{"compound": "Si3N4", "space_group": "P63/m", "system": "β-Si3N4-type structure, in shear on (01-10) along [2-1-10], other stresses relaxed", "method": "r2SCAN", "interatomic distance of the most elongated Si-N neighbor pair at 17.5% applied shear strain [angstrom]": 1.782, "interatomic distance of the most elongated Si-N neighbor pair at 19.2% applied shear strain [angstrom]": 1.789, "interatomic distance of the most elongated Si-N neighbor pair at 20.1% applied shear strain [angstrom]": 1.791}